indium gallium telluride (In2GaTe3) (P-3m1), +1% isotropic strain within the (0001) plane / PBEsol / average in-plane normal stress (+ tensile, − compressive): 0.507 GPa
Zn5CdS4Se2 (P3m1) / WC / calculated smallest direct gap: 0.864 eV
Ca4Cd4SiGe3 (I4mm) / SevenNet-0 (machine-learned potential) / lowest Γ-point phonon frequency excluding acoustic modes (imaginary reported as negative): 61.17 cm-1
β-GaS (P63/mmc), +0.75% [0001] uniaxial strain / rev-vdW-DF2 / calculated bandgap energy: 1.50 eV [experiment: unstrained GaS (P63/mmc): band gap = 2.5 eV]